Calculations on rock-salt VC (+2% biaxial strain in the (001) plane) with SCAN yield a density of states N(E) averaged over approximately E_F ± 0.2 eV of 0.566 states/eV per atom, a Fermi-surface average of v_F of 4.727 10⁵ m/s, a strain-induced change in total energy of 16.33 meV per atom and an average in-plane stress (σ_xx + σ_yy)/2 (tensile > 0) of 13.95 GPa.
Calculations on Pb6SnS7 in R-3 with PW91 (remark: doubtful: it includes the strain energy of another functional's geometry) yield an enthalpy of formation of -0.5 eV atom⁻¹.
With GGA-PBE, we obtain for Mg₂CrMoO₈ in I-4m2, No. 119 (remark: doubtful) a directionally averaged hole effective mass (harmonic mean) of 6.144 m0.
With GGA-PBEsol, we obtain for Ta₂NbN₃ in Amm2, No. 38 an a of 2.867 Å, a cell length b of 2.928 Å, a cell parameter along the c axis of 15.21 Å, a calculated density of 12.92 g/cc and an average nearest-neighbor distance ⟨d_NN⟩ of 2.209 Å.